DFT results

ordered W0.5Mo0.5 in #65, -2% equibiaxial strain in (010) by PET-OMat-S (machine-learned potential) -> lowest Γ-point phonon frequency excluding acoustic modes (imaginary reported as negative) 157.6 cm⁻¹
GeSb2Se4, two-dimensional structure, uniaxially strained in-plane by +1%, normal to a shortest lattice vector by rev-vdW-DF2 -> total energy per atom referenced to zero strain 0.502 meV/atom, uniaxial membrane stress (negative in compression) 0.785 N/m
In2NAs in #115 by PET-MAD-S 1.6 (machine-learned potential) -> K0 87 GPa
ScGe2TaO6 in #225 by TPSS -> ΔHf -2.03 eV/atom